Ti5Al2C3 [R-3m] by PBEsol → formation energy -0.8 eV/atom
LaAlGe2O7 [P21/c, monoclinic] by r²SCAN → net spin moment 0.0 μ_B/atom
CuPt2Se4 [P2/m, monoclinic], start: HSE06 by G0W0 from HSE06 → lowest direct QP gap from one-shot GW starting from HSE06 0.56 eV, minimum direct gap minus fundamental gap (G0W0 on HSE06) 0.28 eV
CaLaSn2 [Amm2] by r²SCAN → bulk modulus K 51 GPa
Sc6Zr2O [C2/m, monoclinic], compare: mixture by PBEsol against the same mixture relaxed again → PBEsol energy relative to the mixture of competing phases 29 meV atom⁻¹
Zr2Ni6Cu [C2/m, monoclinic], (20-1) facet, spin-paired calculation by r²SCAN → electron work function 4.2 eV
sinoite (disilicon dinitride oxide), (010) facet by r²SCAN → specific surface energy 2.3 J m-2
monoclinic yttrium oxide by r²SCAN → shear modulus 69 GPa, E 181 GPa; vs experimental value: Y2O3 (Ia-3): shear modulus = 67 GPa; Y2O3 (bixbyite, Ia-3): Young's modulus = 175 GPa
Co2Mn3O8 [Pmn21, orthorhombic] by r²SCAN → bulk modulus K 172 GPa
Rh3SnB [P4/mbm, tetragonal], (210) facet by r²SCAN → specific surface energy 1.9 J m-2
orthorhombic silver indium sulfide, Zn_i center by a hydrogen-like model (on r2SCAN's band mass) (remark: a hydrogen-like estimate) → defect donor level below the conduction band edge 0.02 eV, depth of the deepest CTL from the closest band edge 0.10 eV
Hf3TaAl2C2 [P3m1, trigonal], (01-11) facet by r2SCAN+rVV10 → specific surface energy 2.5 J m-2
Ag2HgSiSe4 [I-42m, tetragonal] by a fit to the RPA's screening (on r2SCAN's bands) → range-separation parameter μ 1.20 Å⁻¹
Al3Si [Pm-3m, cubic] by r²SCAN → shear modulus 21 GPa, E 59 GPa
TaV2C2 [R-3m], (01-15) surface by r²SCAN → specific surface energy 2.0 J m-2
Al7Ge8SbO28 [P1, triclinic], gap: HSE06, wavelength: 589, thickness: 500 by r2SCAN with independent particles and HSE06's gap, where absorption reaches 1 per μm (remark: by direct transitions alone, 0.23 eV above the indirect gap) → photon energy at which the absorption coefficient reaches 1 μm⁻¹ 4.87 eV